Simulation summary

Within r2SCAN+D3(BJ), SiSSe in Cmmm, orthorhombic is found to have an average volume per atom of 24.7 Å^3/atom.

Li₃Sn in Fm3̄m, cubic (at 3 GPa) was studied in HSEsol, where its lowest zone-centre optic mode frequency (negative when imaginary) equals 246.1 1/cm.

Within r2SCAN+rVV10, ScSb₃Se₃Te₃ in Pm, monoclinic is found to have a lowest zone-centre optic mode frequency (negative when imaginary) of 43.52 1/cm.

Within PET-OMat-S (machine-learned potential), CuMoO₄-III in P1̄, triclinic (remark: not the ground state) is found to have a lowest zone-centre optic mode frequency (negative when imaginary) of 94.74 1/cm.

Within DFT-r2SCAN, BaSr₃Au₄Sn₂ in C2, monoclinic is found to have a heat of formation of -0.80 eV per atom.

Within DFT-HSE06, LaInSeS in Pm, monoclinic is found to have a heat of formation of -1.53 eV per atom.

LaYNi₈Ge₂ in Immm, orthorhombic was studied in optB88-vdW (remark: doubtful: it includes the strain energy of another functional's geometry), where its mixing energy relative to LaNi₄Ge and YNi₄Ge in the Cmmm structure equals 1.429 meV atom⁻¹.

MgSc2HfN4 in P2/m (+1% uniaxial strain along [100]) was studied in PET-OMAD-S (machine-learned potential), where its average volume per atom equals 11.1 Å^3/atom.

MgZn5S4Te2 in P3m1 was studied in DFT-r2SCAN, where its average volume per atom equals 23.0 Å^3/atom.

Within DFT (LDA), Ni₄SnSiO₈ in F4̄3m, cubic is found to have a total magnetic moment per atom of 0.57 μB per atom.

Within rev-vdW-DF2, Ba₂IrZnN in P4/mmm, tetragonal is found to have a compression modulus of 62 GPa.

Within r2SCAN+D3(BJ)-ATM, KLiNb2O6 in R3m is found to have a me* of 0.86 m_e.